DFT results

| formula | case | method | remark | dissociation energy at 0 K [eV] |
|---|---|---|---|---|
| the gas-phase dissociation GaCl(PH3)⁻ → Ga(PH3) + Cl⁻ | - | ωB97M-V//ωB97X-D3(BJ) | not checked against measurements | 1.31 |
| the gas-phase dissociation Te(OH)(OMe)⁺ → Te(OMe)⁺ + OH | - | ωB97M-V//ωB97X-D3(BJ) | not checked against measurements | 3.04 |
| the gas-phase dissociation SiF2(OSiH3)⁻ → SiF2⁻ + SiH3O | - | ωB97M-V//ωB97X-D3(BJ) | not checked against measurements | 5.59 |
| the gas-phase dissociation SiH2(OtBu)⁺ → SiH(OtBu)⁺ + H | - | ωB97M-V//ωB97X-D3(BJ) | not checked against measurements | 3.70 |
| gas-phase dissociation V(O)Me2⁺ → VMe2⁺ (rearranged) + O | - | ωB97M-V//ωB97X-D3(BJ) | not checked against measurements; unsure, as CCSD(T) disagrees | 4.52 |
| gas-phase dissociation CFCl3⁺ (in loosely held pieces) → CFCl2 + Cl⁺ | - | ωB97M-V//ωB97X-D3(BJ) | not checked against measurements | 5.08 |
| the gas-phase dissociation AsHBr⁺ → AsBr⁺ + H | - | ωB97M-V//ωB97X-D3(BJ) | not checked against measurements | 2.71 |
| formation of the O⁺ fragment ion from gaseous LaOBr⁺ by neutral loss of LaBr | - | ωB97M-V//ωB97X-D3(BJ) | not checked against measurements; a ground state's spin is unsure; spin-contaminated | 12.53 |
| gas-phase dissociation n-C5H12⁺ → CH3CHCH2CH2CH3 + H⁺ | parent molecule: pentane | ωB97M-V//ωB97X-D3(BJ) | not checked against measurements | 7.60 |
| gas-phase dissociation NbCl4(NHMe)⁺ → NbCl4 + NHMe⁺ (rearranged) | - | ωB97M-V//ωB97X-D3(BJ) | not checked against measurements; the ion is at best metastable | -0.37 |
| gas-phase dissociation triaz⁺ → CH3CHNNNCH(CH3)2 + CH3⁺ | parent molecule: the neutral radical of the 1,3-diisopropyltriazenido ligand | ωB97M-V//ωB97X-D3(BJ) | not checked against measurements | 4.30 |
| gas-phase dissociation TeMe(CF3)⁻ → Te(CF3)⁻ + CH3 | - | ωB97M-V//ωB97X-D3(BJ) | not checked against measurements | 0.16 |